Computed values

cubic zinc sulphide, aluminum at the zinc position adjacent to a hydrogen interstitial, charge state 0, C_3v symmetry
functional: RPBE at r²SCAN's lattice
Al–H bond length at the defect (64-site supercell, single k-point): 1.646 Å